Relaxed structures from a DFT study of Se at the coincidence interface of Cu(111) with N-terminated TiN(111)

They can include metastable forms and reference structures, such as a clean host or a free molecule. Learned potentials proposed many of the starting structures, and made any amorphous part.

A periodic cell (Cu83N36SeTi27), relaxed in r2SCAN with the first 30 atoms held:
147
Lattice="7.5849 4.3791 0 -7.5849 4.3791 0 0 0 22.9093" pbc="T T T"
Ti -0.851 1.461 18.439
Ti -3.37 2.925 18.439
Ti 1.687 2.925 18.439
Ti -5.907 4.39 18.439
Ti -0.851 4.391 18.439
Ti 4.206 4.391 18.439
Ti -3.379 5.839 18.439
Ti 1.677 5.84 18.439
Ti -0.841 7.304 18.439
N -5.062 2.926 19.383
N -0.005 2.925 19.383
N 5.052 2.926 19.383
N -0.005 0.006 19.515
N -2.533 1.466 19.525
N 2.523 1.466 19.525
N -2.533 4.385 19.515
N 2.523 4.385 19.515
N -0.005 5.845 19.525
Cu -1.255 0.756 21.129
Cu -2.557 2.927 21.129
Cu 2.499 2.927 21.129
Cu -6.315 5.093 21.129
Cu -3.784 5.135 21.129
Cu -1.259 5.093 21.129
Cu 1.273 5.135 21.129
Cu 3.798 5.093 21.129
Cu -0.029 7.306 21.129
Cu -5.062 2.926 21.278
Cu -0.005 2.925 21.278
Cu 5.052 2.926 21.278
Cu -0.003 0.003 0.266
Cu -1.282 2.194 0.31
Cu 1.266 2.183 0.309
Cu 3.774 2.193 0.31
Cu -5.056 4.394 0.312
Cu -2.533 4.385 0.265
Cu 0.002 4.394 0.308
Cu 2.523 4.383 0.264
Cu 5.058 4.396 0.31
Cu -1.264 6.561 0.311
Cu 1.246 6.573 0.31
Cu 3.794 6.561 0.31
Cu -2.529 1.466 2.37
Cu -0.002 1.46 2.354
Cu 2.524 1.464 2.369
Cu -6.327 3.654 2.359
Cu -3.791 3.655 2.353
Cu -1.269 3.658 2.354
Cu 1.266 3.655 2.352
Cu 3.787 3.657 2.355
Cu 6.322 3.655 2.352
Cu -2.535 5.84 2.359
Cu -0.004 5.841 2.369
Cu 2.524 5.838 2.355
Cu -1.258 0.736 4.416
Cu -5.051 2.926 4.416
Cu -2.526 2.929 4.417
Cu 0.002 2.926 4.411
Cu 2.533 2.924 4.414
Cu 5.062 2.929 4.417
Cu -6.319 5.106 4.412
Cu -3.794 5.114 4.416
Cu -1.27 5.118 4.412
Cu 1.266 5.117 4.416
Cu 3.807 5.122 4.409
Cu -0.001 7.301 4.415
Cu 1.265 2.156 6.444
Cu -0.027 4.401 6.448
Cu 2.57 4.407 6.422
Cu -3.784 2.199 6.483
Cu -1.279 2.187 6.475
Cu -5.052 4.387 6.484
Cu -2.535 4.385 6.469
Cu 5.069 4.388 6.482
Cu -3.78 6.567 6.474
Cu -1.259 6.569 6.485
Cu 1.263 6.587 6.475
Cu -0.002 8.753 6.466
Cu -0.044 1.39 8.545
Se 1.285 3.637 8.55
Cu -6.326 3.664 8.548
Cu -3.788 3.653 8.549
Cu -1.34 3.664 8.546
Cu 3.84 3.669 8.547
Cu -2.533 5.833 8.55
Cu 2.55 5.875 8.545
Cu -1.257 8.025 8.547
Cu -2.532 1.464 8.601
Cu -5.028 5.797 8.603
Cu -0.022 5.885 8.603
Cu -5.055 2.927 10.505
Cu -0.011 2.92 10.511
Cu 5.065 2.927 10.506
Cu 1.257 0.736 10.672
Cu -2.502 2.922 10.656
Cu 2.6 2.901 10.725
Cu -3.803 5.085 10.655
Cu -1.289 5.142 10.666
Cu 3.794 5.141 10.671
Cu 6.311 5.099 10.653
Cu 1.254 5.15 10.727
Cu 0.017 7.309 10.652
N -0.005 0.005 12.256
N -2.532 1.469 12.264
N 2.524 1.465 12.272
N -2.533 4.386 12.256
N 2.527 4.385 12.252
N -0.007 5.843 12.271
N -5.061 2.927 12.399
N -0.001 2.925 12.397
N 5.053 2.923 12.401
Ti 0.843 1.461 13.348
Ti -1.696 2.929 13.345
Ti -4.214 4.391 13.346
Ti 5.898 4.392 13.337
Ti -1.687 5.841 13.35
Ti 3.371 5.844 13.347
Ti 0.833 7.306 13.344
Ti 3.366 2.927 13.362
Ti 0.843 4.391 13.354
N -0.848 1.464 14.663
N -3.373 2.925 14.663
N 1.682 2.925 14.666
N -5.904 4.387 14.664
N -0.848 4.385 14.664
N 4.209 4.387 14.663
N -3.377 5.844 14.665
N 1.681 5.844 14.664
N -0.845 7.306 14.664
Ti -0.006 0.005 15.89
Ti -2.532 1.464 15.889
Ti 2.522 1.467 15.893
Ti -5.063 2.925 15.889
Ti -0.004 2.926 15.89
Ti 5.054 2.926 15.893
Ti -2.533 4.385 15.891
Ti 2.524 4.386 15.892
Ti -0.004 5.843 15.892
N 0.839 1.464 17.119
N -1.692 2.925 17.118
N 3.364 2.925 17.119
N -4.218 4.387 17.119
N 0.839 4.387 17.119
N 5.896 4.388 17.12
N -1.689 5.843 17.119
N 3.368 5.844 17.119
N 0.836 7.305 17.119

A periodic cell (Cu83N36SeTi27), relaxed in r2SCAN with the first 30 atoms held:
147
Lattice="7.5849 4.3791 0 -7.5849 4.3791 0 0 0 22.9093" pbc="T T T"
Ti -0.851 1.461 18.439
Ti -3.37 2.925 18.439
Ti 1.687 2.925 18.439
Ti -5.907 4.39 18.439
Ti -0.851 4.391 18.439
Ti 4.206 4.391 18.439
Ti -3.379 5.839 18.439
Ti 1.677 5.84 18.439
Ti -0.841 7.304 18.439
N -5.062 2.926 19.383
N -0.005 2.925 19.383
N 5.052 2.926 19.383
N -0.005 0.006 19.515
N -2.533 1.466 19.525
N 2.523 1.466 19.525
N -2.533 4.385 19.515
N 2.523 4.385 19.515
N -0.005 5.845 19.525
Cu -1.255 0.756 21.129
Cu -2.557 2.927 21.129
Cu 2.499 2.927 21.129
Cu -6.315 5.093 21.129
Cu -3.784 5.135 21.129
Cu -1.259 5.093 21.129
Cu 1.273 5.135 21.129
Cu 3.798 5.093 21.129
Cu -0.029 7.306 21.129
Cu -5.062 2.926 21.278
Cu -0.005 2.925 21.278
Cu 5.052 2.926 21.278
Cu -0.006 0.005 0.264
Cu -1.283 2.195 0.31
Cu 1.265 2.183 0.308
Cu 3.774 2.194 0.307
Cu -5.056 4.395 0.308
Cu -2.534 4.384 0.265
Cu 0 4.394 0.31
Cu 2.522 4.384 0.265
Cu 5.058 4.396 0.309
Cu -1.264 6.563 0.31
Cu 1.247 6.573 0.31
Cu 3.792 6.562 0.31
Cu -2.533 1.465 2.366
Cu -0.005 1.462 2.353
Cu 2.524 1.466 2.364
Cu -6.326 3.658 2.354
Cu -3.794 3.656 2.354
Cu -1.275 3.659 2.355
Cu 1.264 3.654 2.355
Cu 3.786 3.656 2.353
Cu 6.324 3.657 2.355
Cu -2.534 5.841 2.354
Cu -0.004 5.844 2.365
Cu 2.522 5.836 2.355
Cu -1.263 0.742 4.415
Cu 1.264 0.737 4.41
Cu -2.531 2.927 4.415
Cu -0.009 2.934 4.406
Cu 2.53 2.93 4.411
Cu 5.069 2.933 4.407
Cu -3.789 5.116 4.411
Cu -1.263 5.119 4.415
Cu 1.263 5.114 4.415
Cu 3.796 5.115 4.414
Cu 0.004 7.305 4.415
Cu 2.529 7.294 4.406
Cu 1.235 2.211 6.433
Cu 3.821 2.214 6.433
Cu -5.056 4.354 6.433
Cu -3.788 2.188 6.479
Cu -1.275 2.198 6.48
Cu -2.519 4.381 6.463
Cu 0 4.394 6.479
Cu 2.53 4.397 6.463
Cu 5.062 4.395 6.479
Cu 7.575 4.381 6.463
Cu -1.256 6.572 6.479
Cu 1.258 6.569 6.479
Cu -0.064 1.453 8.544
Cu -3.753 3.606 8.544
Cu -1.265 3.665 8.545
Cu 1.25 3.702 8.543
Cu 3.814 3.717 8.545
Cu -2.48 5.834 8.545
Cu 2.52 5.84 8.546
Cu -1.257 8.03 8.547
Cu 1.227 7.999 8.543
Cu -2.529 1.467 8.596
Se 2.53 1.466 8.622
Cu 0 5.844 8.598
Cu -0.023 2.936 10.508
Cu 5.074 2.937 10.51
Cu 2.525 7.281 10.509
Cu 1.214 0.739 10.714
Cu -2.514 2.918 10.654
Cu 2.552 2.964 10.713
Cu -3.775 5.073 10.714
Cu -1.274 5.142 10.657
Cu 1.241 5.094 10.656
Cu 3.787 5.134 10.655
Cu 6.303 5.103 10.654
Cu 0.025 7.296 10.654
N -2.532 1.465 12.261
N 2.524 1.465 12.261
N -2.527 4.382 12.264
N 2.524 4.39 12.265
N 7.577 4.381 12.265
N -0.003 5.844 12.264
N -5.059 2.929 12.4
N 0.001 2.923 12.399
N 5.049 2.922 12.4
Ti -1.694 2.925 13.341
Ti 5.898 4.39 13.341
Ti 3.369 5.841 13.341
Ti 0.832 7.304 13.349
Ti 0.841 1.465 13.359
Ti 3.365 2.925 13.359
Ti -4.217 4.389 13.36
Ti 0.841 4.393 13.35
Ti -1.685 5.84 13.351
N -0.847 1.463 14.664
N -3.372 2.926 14.664
N 1.683 2.926 14.666
N -5.904 4.385 14.666
N -0.849 4.385 14.665
N 4.208 4.386 14.664
N -3.375 5.843 14.666
N 1.681 5.843 14.665
N -0.845 7.305 14.664
Ti -0.003 0.004 15.891
Ti -2.533 1.465 15.889
Ti 2.524 1.466 15.894
Ti -5.061 2.924 15.892
Ti -0.005 2.925 15.892
Ti 5.054 2.925 15.891
Ti -2.531 4.387 15.893
Ti 2.521 4.385 15.892
Ti -0.004 5.844 15.891
N 0.839 1.464 17.119
N -1.693 2.925 17.119
N 3.365 2.926 17.118
N -4.217 4.386 17.119
N 0.839 4.387 17.12
N 5.896 4.387 17.119
N -1.689 5.844 17.12
N 3.368 5.843 17.119
N 0.836 7.304 17.12

A periodic cell (Cu83N36SeTi27), relaxed in r2SCAN with the first 30 atoms held:
147
Lattice="7.5849 4.3791 0 -7.5849 4.3791 0 0 0 22.9093" pbc="T T T"
Ti -0.851 1.461 18.439
Ti -3.37 2.925 18.439
Ti 1.687 2.925 18.439
Ti -5.907 4.39 18.439
Ti -0.851 4.391 18.439
Ti 4.206 4.391 18.439
Ti -3.379 5.839 18.439
Ti 1.677 5.84 18.439
Ti -0.841 7.304 18.439
N -5.062 2.926 19.383
N -0.005 2.925 19.383
N 5.052 2.926 19.383
N -0.005 0.006 19.515
N -2.533 1.466 19.525
N 2.523 1.466 19.525
N -2.533 4.385 19.515
N 2.523 4.385 19.515
N -0.005 5.845 19.525
Cu -1.255 0.756 21.129
Cu -2.557 2.927 21.129
Cu 2.499 2.927 21.129
Cu -6.315 5.093 21.129
Cu -3.784 5.135 21.129
Cu -1.259 5.093 21.129
Cu 1.273 5.135 21.129
Cu 3.798 5.093 21.129
Cu -0.029 7.306 21.129
Cu -5.062 2.926 21.278
Cu -0.005 2.925 21.278
Cu 5.052 2.926 21.278
Cu -0.005 0.003 0.26
Cu -1.283 2.195 0.303
Cu 1.266 2.183 0.303
Cu 3.773 2.196 0.305
Cu -5.056 4.395 0.306
Cu -2.534 4.386 0.261
Cu 0.002 4.398 0.302
Cu 2.526 4.385 0.261
Cu 5.06 4.397 0.305
Cu -1.264 6.561 0.305
Cu 1.247 6.573 0.306
Cu 3.794 6.565 0.306
Cu -0.005 1.459 2.337
Cu -6.327 3.654 2.349
Cu -3.796 3.659 2.349
Cu -1.273 3.66 2.336
Cu 1.267 3.658 2.335
Cu 3.791 3.66 2.348
Cu 6.321 3.651 2.348
Cu -2.538 5.844 2.348
Cu 2.527 5.843 2.349
Cu -2.53 1.468 2.358
Cu 2.522 1.466 2.357
Cu -0.005 5.843 2.357
Cu -1.26 0.733 4.391
Cu 1.26 0.733 4.393
Cu -5.057 2.928 4.413
Cu -2.531 2.933 4.393
Cu 0 2.928 4.377
Cu 2.531 2.933 4.389
Cu 5.057 2.927 4.413
Cu -3.804 5.124 4.406
Cu -1.272 5.115 4.391
Cu 1.269 5.117 4.392
Cu 3.804 5.123 4.406
Cu -0.001 7.293 4.406
Cu -1.274 2.192 6.424
Cu 1.273 2.192 6.423
Cu -2.557 4.402 6.432
Cu -0.001 4.398 6.424
Cu 2.554 4.403 6.432
Cu 0 8.735 6.432
Cu -3.784 2.206 6.471
Cu 3.781 2.209 6.469
Cu -5.07 4.391 6.471
Cu 5.073 4.39 6.47
Cu -1.27 6.56 6.469
Cu 1.266 6.565 6.471
Cu -0.002 1.387 8.408
Cu -1.332 3.701 8.408
Cu 1.335 3.695 8.408
Cu -6.319 3.658 8.534
Cu -3.791 3.656 8.534
Cu 3.8 3.671 8.528
Cu -2.545 5.848 8.528
Cu 2.527 5.847 8.533
Cu -1.255 8.022 8.528
Cu -5.038 5.834 8.552
Cu 5.036 5.837 8.552
Cu 0.002 5.869 8.553
Se -0.001 2.927 10.215
Cu -5.057 2.926 10.494
Cu 5.055 2.926 10.49
Cu 2.587 2.933 10.63
Cu -3.817 5.102 10.634
Cu 3.793 5.143 10.635
Cu 6.296 5.06 10.631
Cu -1.301 5.166 10.63
Cu 0.022 7.292 10.635
Cu -2.539 2.93 10.657
Cu -6.318 5.105 10.655
Cu 1.271 5.123 10.657
N -0.002 0.013 12.257
N -2.522 1.475 12.259
N 2.512 1.469 12.26
N -2.525 4.381 12.257
N 2.519 4.382 12.256
N 0.001 5.832 12.26
N -5.06 2.926 12.395
N 5.054 2.925 12.395
N -0.003 2.926 12.531
Ti 3.36 2.926 13.331
Ti -4.213 4.393 13.332
Ti 5.901 4.392 13.332
Ti -1.685 5.838 13.332
Ti 3.373 5.839 13.332
Ti 0.832 7.304 13.332
Ti 0.842 1.46 13.38
Ti -1.694 2.927 13.38
Ti 0.844 4.391 13.38
N -0.852 1.456 14.684
N -3.381 2.926 14.67
N 1.694 2.925 14.685
N -5.9 4.38 14.67
N -0.852 4.395 14.684
N 4.209 4.387 14.658
N -3.376 5.843 14.658
N 1.685 5.85 14.67
N -0.844 7.305 14.658
Ti 2.529 1.463 15.896
Ti -5.061 2.926 15.895
Ti -0.004 2.926 15.916
Ti 5.053 2.925 15.889
Ti -2.537 4.389 15.895
Ti 2.531 4.388 15.895
Ti 7.579 4.38 15.895
Ti -0.006 5.85 15.895
Ti 5.049 5.841 15.895
N 0.84 1.463 17.122
N -1.693 2.925 17.122
N 3.366 2.925 17.118
N -4.217 4.387 17.122
N 0.84 4.388 17.122
N 5.895 4.387 17.119
N -1.689 5.845 17.119
N 3.368 5.844 17.122
N 0.837 7.304 17.121

A periodic cell (Cu83N36SeTi27), relaxed in r2SCAN with the first 30 atoms held:
147
Lattice="7.5849 4.3791 0 -7.5849 4.3791 0 0 0 22.9093" pbc="T T T"
Ti -0.851 1.461 18.439
Ti -3.37 2.925 18.439
Ti 1.687 2.925 18.439
Ti -5.907 4.39 18.439
Ti -0.851 4.391 18.439
Ti 4.206 4.391 18.439
Ti -3.379 5.839 18.439
Ti 1.677 5.84 18.439
Ti -0.841 7.304 18.439
N -5.062 2.926 19.383
N -0.005 2.925 19.383
N 5.052 2.926 19.383
N -0.005 0.006 19.515
N -2.533 1.466 19.525
N 2.523 1.466 19.525
N -2.533 4.385 19.515
N 2.523 4.385 19.515
N -0.005 5.845 19.525
Cu -1.255 0.756 21.129
Cu -2.557 2.927 21.129
Cu 2.499 2.927 21.129
Cu -6.315 5.093 21.129
Cu -3.784 5.135 21.129
Cu -1.259 5.093 21.129
Cu 1.273 5.135 21.129
Cu 3.798 5.093 21.129
Cu -0.029 7.306 21.129
Cu -5.062 2.926 21.278
Cu -0.005 2.925 21.278
Cu 5.052 2.926 21.278
Cu -3.773 2.178 0.3
Cu -1.264 2.193 0.304
Cu 1.283 2.179 0.297
Cu 3.792 2.19 0.3
Cu -7.57 4.381 0.257
Cu -5.037 4.389 0.304
Cu -2.519 4.38 0.258
Cu 0.017 4.393 0.303
Cu 2.54 4.381 0.254
Cu 5.078 4.395 0.302
Cu -1.247 6.56 0.3
Cu 1.26 6.568 0.305
Cu 0.033 1.456 2.335
Cu -6.292 3.644 2.345
Cu -3.759 3.64 2.344
Cu -1.243 3.654 2.345
Cu 1.297 3.652 2.329
Cu 3.823 3.653 2.328
Cu -5.026 5.835 2.342
Cu -2.502 5.834 2.336
Cu 2.556 5.831 2.336
Cu -1.222 8.03 2.34
Cu -2.492 1.462 2.355
Cu 0.023 5.84 2.358
Cu -1.195 0.738 4.393
Cu -5.008 2.895 4.402
Cu -2.48 2.915 4.414
Cu 0.047 2.925 4.377
Cu 2.579 2.917 4.364
Cu -6.266 5.098 4.379
Cu -3.747 5.097 4.378
Cu -1.232 5.114 4.401
Cu 1.304 5.107 4.382
Cu 3.851 5.107 4.376
Cu -2.472 7.302 4.374
Cu 0.051 7.295 4.413
Cu 1.326 2.176 6.401
Cu -4.99 4.334 6.421
Cu 0.028 4.398 6.426
Cu 2.592 4.385 6.388
Cu 5.166 4.399 6.412
Cu -3.721 6.557 6.396
Cu -3.717 2.158 6.471
Cu -1.188 2.201 6.465
Cu -7.496 4.376 6.454
Cu -2.486 4.372 6.456
Cu 1.317 6.544 6.476
Cu -1.205 6.575 6.463
Cu 1.266 3.694 8.366
Cu 3.962 3.714 8.352
Cu -4.97 5.718 8.401
Cu 0.071 1.438 8.51
Cu -6.25 3.634 8.534
Cu -3.697 3.606 8.526
Cu -1.208 3.663 8.532
Cu -2.434 5.815 8.502
Cu 2.601 5.832 8.524
Cu -1.15 8.024 8.52
Cu -2.418 1.468 8.57
Cu 0.072 5.845 8.586
Se 2.645 2.926 10.113
Cu -4.983 2.911 10.502
Cu 0.086 2.94 10.485
Cu -2.438 7.319 10.478
Cu -1.147 0.718 10.628
Cu -2.395 2.917 10.641
Cu -3.689 5.032 10.607
Cu -1.184 5.148 10.642
Cu 3.905 5.185 10.637
Cu 0.094 7.303 10.636
Cu -6.208 5.112 10.659
Cu 1.35 5.115 10.671
N -2.535 1.474 12.271
N -2.534 4.38 12.26
N 7.577 4.377 12.261
N -0.008 5.85 12.271
N -5.069 2.928 12.406
N -0.002 2.926 12.391
N 5.029 2.925 12.392
N 2.512 4.43 12.376
N -5.075 5.806 12.384
Ti 0.844 1.46 13.344
Ti -1.684 2.927 13.347
Ti 0.844 4.394 13.346
Ti 5.891 4.393 13.325
Ti -1.694 5.84 13.333
Ti 0.827 7.305 13.35
Ti 3.349 2.927 13.353
Ti -4.216 4.384 13.355
Ti 3.367 5.851 13.361
N -0.856 1.461 14.666
N -3.374 2.927 14.68
N 1.674 2.926 14.682
N -5.915 4.381 14.685
N -0.856 4.391 14.666
N 4.206 4.387 14.675
N -3.379 5.845 14.675
N 1.67 5.851 14.685
N -0.855 7.306 14.664
Ti -2.536 1.468 15.901
Ti 2.519 1.464 15.905
Ti -5.063 2.926 15.908
Ti -0.018 2.927 15.897
Ti 5.049 2.927 15.895
Ti -2.537 4.385 15.902
Ti 2.517 4.39 15.904
Ti 7.567 4.387 15.895
Ti -0.017 5.843 15.897
N 0.835 1.464 17.12
N -1.695 2.925 17.124
N 3.362 2.926 17.122
N -4.222 4.388 17.126
N 0.835 4.387 17.122
N 5.892 4.386 17.122
N -1.693 5.846 17.122
N 3.364 5.844 17.126
N 0.833 7.305 17.119

A slab (Cu84N36SeTi27), relaxed in r2SCAN with the first 30 atoms held:
148
Lattice="7.5849 4.3791 0 -7.5849 4.3791 0 0 0 34.14" pbc="T T F"
Ti -0.851 1.46 12.562
Ti -3.37 2.925 12.562
Ti 1.687 2.925 12.562
Ti -5.908 4.39 12.562
Ti -0.851 4.39 12.562
Ti 4.206 4.39 12.562
Ti -3.38 5.839 12.562
Ti 1.677 5.839 12.562
Ti -0.842 7.304 12.562
N -5.062 2.925 13.506
N -0.005 2.925 13.506
N 5.052 2.925 13.506
N -0.005 0.006 13.638
N -2.534 1.465 13.649
N 2.523 1.465 13.649
N -2.534 4.385 13.638
N 2.523 4.385 13.638
N -0.005 5.844 13.649
Cu -1.256 0.756 15.253
Cu -2.558 2.927 15.253
Cu 2.499 2.927 15.253
Cu -6.316 5.093 15.253
Cu -3.784 5.134 15.253
Cu -1.259 5.093 15.253
Cu 1.273 5.135 15.253
Cu 3.798 5.093 15.253
Cu -0.029 7.306 15.253
Cu -5.062 2.925 15.401
Cu -0.005 2.925 15.401
Cu 5.052 2.925 15.401
N -0.005 0.006 6.502
N -2.534 1.466 6.502
N 2.523 1.466 6.502
N -5.062 2.925 6.502
N -0.005 2.925 6.503
N 5.051 2.925 6.502
N -2.534 4.385 6.502
N 2.523 4.385 6.502
N -0.005 5.845 6.502
Ti 0.837 1.466 7.31
Ti -1.691 2.925 7.31
Ti 3.366 2.925 7.31
Ti -4.219 4.385 7.31
Ti 0.838 4.385 7.31
Ti 5.894 4.385 7.31
Ti -1.691 5.845 7.31
Ti 3.366 5.845 7.31
Ti 0.838 7.305 7.31
N -0.848 1.465 8.846
N -3.375 2.925 8.847
N 1.681 2.925 8.846
N -5.905 4.385 8.846
N -0.848 4.385 8.847
N 4.209 4.385 8.846
N -3.377 5.844 8.847
N 1.68 5.844 8.846
N -0.847 7.304 8.846
Ti -0.005 0.005 9.992
Ti -2.533 1.465 9.992
Ti 2.523 1.465 9.992
Ti -5.061 2.924 9.993
Ti -0.005 2.925 9.993
Ti 5.051 2.924 9.993
Ti -2.533 4.384 9.992
Ti 2.524 4.384 9.992
Ti -0.005 5.844 9.992
N 0.838 1.465 11.236
N -1.69 2.924 11.236
N 3.366 2.924 11.236
N -4.219 4.384 11.236
N 0.837 4.384 11.236
N 5.894 4.384 11.236
N -1.69 5.844 11.236
N 3.367 5.844 11.236
N 0.838 7.304 11.236
Cu -0.006 0.004 17.31
Cu -2.534 4.383 17.307
Cu 2.523 4.383 17.307
Cu -1.283 2.194 17.353
Cu 1.265 2.182 17.354
Cu 3.774 2.194 17.352
Cu -5.055 4.395 17.354
Cu 0.001 4.394 17.351
Cu 5.058 4.395 17.354
Cu -1.264 6.561 17.354
Cu 1.245 6.573 17.353
Cu 3.792 6.562 17.351
Cu -2.537 1.464 19.424
Cu -0.008 1.458 19.408
Cu 2.523 1.463 19.424
Cu -6.329 3.655 19.407
Cu -3.794 3.653 19.406
Cu -1.273 3.655 19.407
Cu 1.262 3.654 19.406
Cu 3.783 3.655 19.406
Cu 6.318 3.653 19.407
Cu -2.536 5.837 19.406
Cu -0.006 5.84 19.424
Cu 2.521 5.838 19.407
Cu -1.269 0.733 21.475
Cu 1.26 0.732 21.476
Cu -5.059 2.921 21.471
Cu -2.533 2.926 21.48
Cu -0.004 2.924 21.471
Cu 2.524 2.925 21.48
Cu 5.05 2.921 21.47
Cu -3.794 5.11 21.48
Cu -1.272 5.11 21.481
Cu 1.263 5.109 21.48
Cu 3.785 5.109 21.481
Cu -0.004 7.301 21.475
Cu -1.268 2.191 23.536
Cu 1.257 2.191 23.537
Cu 3.785 2.19 23.547
Cu -5.063 4.379 23.537
Cu -0.006 4.385 23.547
Cu 5.053 4.38 23.536
Cu 7.58 4.381 23.535
Cu -1.269 6.572 23.537
Cu 1.259 6.572 23.536
Cu 3.79 6.568 23.546
Cu -2.534 4.381 23.556
Cu 2.523 4.38 23.556
Cu -2.52 1.456 25.612
Cu -0.003 1.451 25.609
Cu 2.514 1.455 25.61
Cu -1.265 3.638 25.599
Cu 1.258 3.637 25.599
Cu -6.334 3.658 25.609
Cu -3.81 3.656 25.599
Cu 3.803 3.656 25.597
Cu 6.328 3.658 25.608
Cu 2.515 5.85 25.599
Cu -2.521 5.851 25.597
Cu -0.002 5.855 25.613
Cu -2.554 2.939 27.632
Cu -0.005 2.928 27.646
Cu 2.546 2.94 27.629
Cu 5.046 2.918 27.641
Cu -3.769 5.119 27.629
Cu -1.273 5.082 27.631
Cu 1.265 5.083 27.633
Cu 3.761 5.12 27.63
Cu 2.53 7.296 27.645
Cu 1.331 0.772 27.691
Cu 6.246 5.151 27.692
Cu -0.004 7.22 27.693
Se -0.003 0.005 29.454

A slab (Cu84N36SeTi27), relaxed in r2SCAN with the first 30 atoms held:
148
Lattice="7.5849 4.3791 0 -7.5849 4.3791 0 0 0 34.14" pbc="T T F"
Ti -0.851 1.46 12.562
Ti -3.37 2.925 12.562
Ti 1.687 2.925 12.562
Ti -5.908 4.39 12.562
Ti -0.851 4.39 12.562
Ti 4.206 4.39 12.562
Ti -3.38 5.839 12.562
Ti 1.677 5.839 12.562
Ti -0.842 7.304 12.562
N -5.062 2.925 13.506
N -0.005 2.925 13.506
N 5.052 2.925 13.506
N -0.005 0.006 13.638
N -2.534 1.465 13.649
N 2.523 1.465 13.649
N -2.534 4.385 13.638
N 2.523 4.385 13.638
N -0.005 5.844 13.649
Cu -1.256 0.756 15.253
Cu -2.558 2.927 15.253
Cu 2.499 2.927 15.253
Cu -6.316 5.093 15.253
Cu -3.784 5.134 15.253
Cu -1.259 5.093 15.253
Cu 1.273 5.135 15.253
Cu 3.798 5.093 15.253
Cu -0.029 7.306 15.253
Cu -5.062 2.925 15.401
Cu -0.005 2.925 15.401
Cu 5.052 2.925 15.401
N -0.005 0.006 6.503
N -2.534 1.466 6.502
N 2.523 1.466 6.503
N -5.062 2.925 6.502
N -0.005 2.925 6.502
N 5.051 2.925 6.502
N -2.534 4.385 6.502
N 2.523 4.385 6.502
N -0.005 5.845 6.503
Ti 0.837 1.466 7.31
Ti -1.691 2.925 7.31
Ti 3.366 2.925 7.31
Ti -4.219 4.385 7.31
Ti 0.837 4.385 7.31
Ti 5.894 4.385 7.31
Ti -1.691 5.845 7.31
Ti 3.366 5.845 7.31
Ti 0.838 7.305 7.31
N -0.849 1.465 8.847
N -3.375 2.925 8.847
N 1.681 2.925 8.847
N -5.905 4.385 8.847
N -0.848 4.385 8.846
N 4.208 4.386 8.847
N -3.377 5.844 8.847
N 1.68 5.844 8.847
N -0.847 7.304 8.847
Ti -0.005 0.005 9.992
Ti -2.533 1.465 9.992
Ti 2.523 1.465 9.992
Ti -5.062 2.925 9.994
Ti -0.005 2.925 9.994
Ti 5.052 2.925 9.994
Ti -2.533 4.385 9.992
Ti 2.524 4.385 9.992
Ti -0.005 5.844 9.993
N 0.838 1.465 11.237
N -1.69 2.925 11.236
N 3.366 2.924 11.237
N -4.219 4.385 11.236
N 0.837 4.385 11.236
N 5.894 4.384 11.236
N -1.69 5.844 11.237
N 3.366 5.844 11.237
N 0.838 7.304 11.236
Cu -0.004 0.005 17.307
Cu -2.533 4.386 17.307
Cu 2.523 4.384 17.308
Cu -1.283 2.195 17.355
Cu 1.265 2.185 17.354
Cu 3.776 2.195 17.353
Cu -5.057 4.395 17.353
Cu 0.003 4.395 17.354
Cu 5.058 4.397 17.353
Cu -1.265 6.561 17.353
Cu 1.246 6.576 17.354
Cu 3.794 6.561 17.353
Cu -2.534 1.465 19.425
Cu -0.005 1.46 19.407
Cu 2.523 1.466 19.422
Cu -6.328 3.658 19.412
Cu -3.793 3.657 19.401
Cu -1.272 3.658 19.406
Cu 1.264 3.656 19.413
Cu 3.784 3.658 19.407
Cu 6.321 3.656 19.401
Cu -2.534 5.84 19.412
Cu -0.005 5.844 19.422
Cu 2.522 5.839 19.407
Cu -1.266 0.734 21.476
Cu 1.26 0.737 21.482
Cu -5.057 2.926 21.468
Cu -2.532 2.928 21.475
Cu -0.003 2.926 21.473
Cu 2.527 2.926 21.483
Cu 5.055 2.928 21.468
Cu -3.795 5.112 21.476
Cu -1.267 5.114 21.482
Cu 1.262 5.116 21.483
Cu 3.788 5.115 21.481
Cu -0.005 7.307 21.476
Cu -0.003 0.007 23.543
Cu -3.798 2.196 23.542
Cu -1.271 2.194 23.538
Cu 1.261 2.199 23.546
Cu 3.795 2.193 23.539
Cu -5.06 4.387 23.542
Cu -2.531 4.384 23.543
Cu -0.001 4.384 23.546
Cu 2.524 4.385 23.548
Cu 5.053 4.384 23.542
Cu -1.266 6.574 23.542
Cu 1.262 6.581 23.539
Cu -0.004 1.481 25.609
Cu 2.533 1.48 25.609
Cu -1.255 3.647 25.609
Cu 3.783 3.647 25.609
Cu -6.322 3.672 25.602
Cu -3.793 3.656 25.584
Cu 1.264 3.657 25.627
Cu 6.32 3.657 25.584
Cu -2.516 5.838 25.602
Cu 0.013 5.845 25.609
Cu 2.514 5.843 25.609
Cu 5.043 5.839 25.599
Cu 1.264 0.73 27.648
Cu -2.555 2.917 27.624
Cu -5.055 2.953 27.626
Cu -3.773 5.1 27.627
Cu -1.272 5.12 27.648
Cu 3.798 5.12 27.644
Cu 6.298 5.1 27.624
Cu -2.505 7.295 27.626
Cu -0.005 7.332 27.628
Cu -0.06 2.893 27.701
Cu 2.586 2.893 27.704
Cu 1.262 5.184 27.704
Se 1.26 3.655 29.481
